DFT results

Co₂NiPt in I4/mmm, tetragonal / PET-OMat-S (machine-learned potential) / ΔH_f: -0.1 eV/atom
Ni₅B₃O₉F in Cm, monoclinic / PBE+U / largest local spin magnetic moment μ_spin: 1.810 Bohr magnetons
In2Ga2N3Sb in P3m1 / DFT (LDA) (remark: doubtful: it includes the strain energy of another functional's geometry) / ΔH_f: -0.2 eV/atom
Cd₄CuGaO₆ in P2/m, monoclinic, under 6 GPa / DFT (PBEsol) / density of states within about 0.4 eV of the Fermi energy: 0.170 states/eV per atom